Simulation summary

| crystal | case | method | remark | result |
|---|---|---|---|---|
| amorphous SiO₂ with 1.4 free OH groups per nm² | one impact of a neutral 25 eV Xe atom, incidence: normal, impact parameters: 0.34 Å (O, 0.6 Å deep) and 1.46 Å (Si, 1.2 Å deep), slab temperature: 0 K, depth origin: topmost host atom, positive downward | r²SCAN molecular dynamics | the total energy wasn't well conserved; one trajectory, not a mean; a learned potential made the glass | E_k(projectile) at t = 1.3 fs 25.03 eV; E_k(projectile) at t = 11.8 fs 24.91 eV; E_k(projectile) at t = 22.3 fs 23.90 eV; E_k(projectile) at t = 34.3 fs 18.94 eV; E_k(projectile) at t = 37.3 fs 17.22 eV; E_k(projectile) at t = 47.8 fs 12.39 eV |
| hydroxylated m-HfO₂ (001) with bridging OH at 7.6 per nm² | one impact of a neutral 25 eV Ar atom, incident along the normal, aimed at a point 0.1 Å from the highest Hf atom, on a line that passes 1.83 Å from O at the top and 1.78 Å from O 0.3 Å below the top, slab at 0 K, depths below the host's highest atom, negative above it | r²SCAN molecular dynamics | one trajectory, not a mean | E_k(projectile) at t = 38.9 fs 9.61 eV; E_k(projectile) at t = 47.9 fs 11.74 eV; E_k(projectile) at t = 56.9 fs 11.96 eV; E_k(projectile) at t = 65.9 fs 11.98 eV; E_k(projectile) at t = 74.9 fs 11.97 eV |